Calculated properties

formula	case	method	remark	initial-state O 1s core-level shift (CLS) from the mean O binding energy in the defect-free film [eV]	initial-state O 1s core-level binding energy shift relative to the same atom in the defect-free structure [eV]
amorphous Ga-Zn oxide (Ga:Zn = 1:1)	O atom (bonded to 3 Ga; 3.52 Å from the defect) at interstitial H (charge -1; as a hydroxyl; nearest metals Zn at 2.6 Å, Ga at 2.6 Å, Zn at 2.7 Å, Zn at 2.8 Å and Ga at 2.9 Å)	r2SCAN meta-GGA	not checked against measurements; a learned potential made the glass; metals trap two of the electrons; without the cell's charged background, about 0.2 eV higher per unit of positive charge; with the core hole its sign may differ	0.21	-0.10
amorphous In-Ga-O with In:Ga = 2:1	O atom (bonded to 2 In and 1 Ga; 3.35 Å from the defect) at an O vacancy holding one H (charge +1; as H on metal; the missing O was bonded to 4 In; nearest metals In at 2.2 Å, In at 2.2 Å, In at 2.4 Å, In at 2.6 Å and In at 3.6 Å)	r2SCAN meta-GGA	not checked against measurements; a learned potential made the glass; without the cell's charged background, about 0.2 eV higher per unit of positive charge; with the core hole its sign may differ	-0.06	0.20
a-InGaZnO (In:Ga:Zn = 5:1:6)	O atom (bonded to 2 In and 2 Zn; 3.86 Å from the defect) at interstitial H (charge +1; as a hydroxyl; nearest metals Zn at 2.4 Å, Ga at 2.5 Å, In at 2.7 Å, In at 2.7 Å and In at 3.0 Å)	r2SCAN meta-GGA	not checked against measurements; a learned potential made the glass; includes a lasting rearrangement of the glass; without the cell's charged background, about 0.2 eV higher per unit of positive charge; with the core hole its sign may differ	0.41	-0.06
amorphous In2O3	O atom (bonded to 4 In; 3.27 Å from the defect) at interstitial H (charge -1; as a hydroxyl; nearest metals In at 2.6 Å, In at 2.7 Å, In at 2.7 Å, In at 2.9 Å and In at 3.5 Å)	r2SCAN meta-GGA	not checked against measurements; a learned potential made the glass; it may ionize in a larger cell; metals trap two of the electrons, and in HSE06 such forms are almost never as stable as charge +1; includes a lasting rearrangement of the glass; without the cell's charged background, about 0.2 eV higher per unit of positive charge; with the core hole its sign may differ	-0.07	0.05
amorphous InGaZnO₄ (a-InGaZnO₄)	O atom (bonded to 2 In and 1 Ga; 3.75 Å from the defect) at an O vacancy holding one H (charge -1; as H on metal; the missing O was bonded to 3 In; nearest metals In at 1.7 Å, In at 1.8 Å, In at 2.2 Å, Zn at 3.1 Å and In at 3.2 Å)	r2SCAN meta-GGA	not checked against measurements; a learned potential made the glass; it may ionize in a larger cell; metals trap two of the electrons, and in HSE06 such forms are almost never as stable as charge +1; without the cell's charged background, about 0.2 eV higher per unit of positive charge; with the core hole its sign may differ	-0.02	-0.21
amorphous In-Ga oxide (In:Ga = 1:5)	O atom (bonded to 2 Ga; 2.85 Å from the defect) at an O vacancy holding one H (charge -1; as H on metal; the missing O was bonded to 3 Ga; nearest metals Ga at 1.8 Å, Ga at 1.8 Å, Ga at 2.0 Å, Ga at 3.3 Å and Ga at 3.6 Å)	r2SCAN meta-GGA	not checked against measurements; a learned potential made the glass; metals trap two of the electrons, and in HSE06 such forms are almost never as stable as charge +1; without the cell's charged background, about 0.2 eV higher per unit of positive charge; with the core hole its sign may differ	-0.71	0.08
amorphous In-Ga-Zn oxide (In:Ga:Zn = 3:2:1)	O atom (bonded to 2 In and 1 Ga; 2.74 Å from the defect) at an O vacancy holding one H (charge -1; as H on metal; the missing O was bonded to 1 In, 1 Ga and 2 Zn; nearest metals Ga at 1.8 Å, Zn at 1.8 Å, In at 2.4 Å, Zn at 2.4 Å and Ga at 2.6 Å)	r2SCAN meta-GGA	not checked against measurements; a learned potential made the glass; it may ionize in a larger cell; metals trap two of the electrons, and in HSE06 such forms are almost never as stable as charge +1; without the cell's charged background, about 0.2 eV higher per unit of positive charge; with the core hole its sign may differ	-0.23	0.24
amorphous Ga-Zn-O with Ga:Zn = 1:2	O atom (bonded to 1 Ga and 3 Zn; 3.85 Å from the defect) at an O vacancy (charge +2; the missing O was bonded to 1 Ga and 3 Zn; nearest metals Zn at 2.1 Å, Ga at 2.3 Å, Zn at 2.5 Å, Zn at 2.7 Å and Zn at 2.9 Å)	r2SCAN meta-GGA	not checked against measurements; a learned potential made the glass; includes a lasting rearrangement of the glass; without the cell's charged background, about 0.2 eV higher per unit of positive charge; with the core hole its sign may differ	0.37	-0.30
amorphous In-Ga-O with In:Ga = 1:2	O atom (neighbours Ga at 1.80 Å (which has 4 O), In at 2.07 Å (4 O), Ga at 2.21 Å (4 O); 2.54 Å from the defect) at an O vacancy holding two H (charge 0; as two H on metals; the missing O was bonded to 2 In and 1 Ga; nearest metals Ga at 1.9 Å, Ga at 2.7 Å, In at 2.9 Å, Ga at 3.2 Å and In at 3.3 Å)	r2SCAN meta-GGA	not checked against measurements; a learned potential made the glass; with the core hole its sign may differ	-0.80	-0.99
amorphous In-Zn-O with In:Zn = 1:1	O atom (bonded to 1 In and 3 Zn; 3.74 Å from the defect) at an O vacancy (charge +2; the missing O was bonded to 4 In; nearest metals In at 2.2 Å, In at 2.3 Å, In at 2.4 Å, In at 2.8 Å and Zn at 3.2 Å)	r2SCAN meta-GGA	not checked against measurements; a learned potential made the glass; without the cell's charged background, about 0.2 eV higher per unit of positive charge; with the core hole its sign may differ	0.30	0.12
amorphous In-Zn oxide (In:Zn = 5:1)	O atom (bonded to 4 In; 3.05 Å from the defect) at interstitial H (charge +1; as a hydroxyl; nearest metals In at 2.7 Å, Zn at 2.7 Å, In at 2.8 Å, In at 2.9 Å and In at 3.2 Å)	r2SCAN meta-GGA	not checked against measurements; a learned potential made the glass; includes a lasting rearrangement of the glass; without the cell's charged background, about 0.2 eV higher per unit of positive charge; with the core hole its sign may differ	-0.29	0.10
amorphous Ga-Zn oxide (Ga:Zn = 5:1)	O atom (bonded to 2 Ga; to 3 Ga without the defect; 3.76 Å from the defect) at interstitial H (charge -1; as a hydroxyl; nearest metals Ga at 2.4 Å, Ga at 2.5 Å, Ga at 2.8 Å, Ga at 3.0 Å and Ga at 3.2 Å)	r2SCAN meta-GGA	not checked against measurements; a learned potential made the glass; metals trap two of the electrons; includes a lasting rearrangement of the glass; without the cell's charged background, about 0.2 eV higher per unit of positive charge; with the core hole its sign may differ	-0.72	-0.75
a-InGaZnO (In:Ga:Zn = 1:4:1)	O atom (bonded to 1 In and 2 Ga; 3.30 Å from the defect) at interstitial H (charge -1; as H on metal; nearest metals Zn at 1.7 Å, Zn at 1.7 Å, Ga at 2.6 Å, Ga at 3.1 Å and In at 3.3 Å)	r2SCAN meta-GGA	not checked against measurements; a learned potential made the glass; usually not the lowest form at this charge; without the cell's charged background, about 0.2 eV higher per unit of positive charge; with the core hole its sign may differ	0.65	0.05
amorphous Ga-Zn-O with Ga:Zn = 2:1	O atom (bonded to 2 Ga and 1 Zn; 2.75 Å from the defect) (the higher in shift of 2 such) at an O vacancy (charge 0; the missing O was bonded to 3 Ga; nearest metals Ga at 1.4 Å, Ga at 1.6 Å, Ga at 2.0 Å, Zn at 3.4 Å and Ga at 3.5 Å)	r2SCAN meta-GGA	not checked against measurements; a learned potential made the glass; with the core hole its sign may differ	-0.33	-0.06
amorphous In-Zn-O with In:Zn = 1:3	O atom (bonded to 2 In and 2 Zn; 3.13 Å from the defect) (the higher in shift of 2 such) at an O vacancy holding one H (charge +1; as H on metal; the missing O was bonded to 1 In and 3 Zn; nearest metals Zn at 1.8 Å, Zn at 2.0 Å, In at 2.4 Å, Zn at 2.5 Å and Zn at 3.0 Å)	r2SCAN meta-GGA	not checked against measurements; a learned potential made the glass; without the cell's charged background, about 0.2 eV higher per unit of positive charge; with the core hole its sign may differ	0.27	0.03
a-InGaZnO (In:Ga:Zn = 2:3:1)	O atom (bonded to 1 In and 2 Ga; 3.36 Å from the defect) at an O vacancy (charge +2; the missing O was bonded to 2 In and 2 Ga; nearest metals Ga at 2.2 Å, In at 2.4 Å, In at 2.5 Å, Ga at 3.0 Å and Ga at 3.3 Å)	r2SCAN meta-GGA	not checked against measurements; a learned potential made the glass; without the cell's charged background, about 0.2 eV higher per unit of positive charge; with the core hole its sign may differ	-0.68	-0.14